First-principles data

Within PBEsol+D3(BJ), cubic Mg2 O4 Si1 [Fd-3m, cubic] (+1.5% uniaxial strain along [111]) is found to have a strain energy of 2.040 meV/atom and an applied uniaxial stress (σ > 0 for tension) of 4.659 GPa.
Au2SnSSe2 [Cmc21] was studied in r2SCAN meta-GGA (remark: without LO-TO splitting), where its maximum zone-center phonon frequency (no LO-TO splitting) equals 343 1/cm.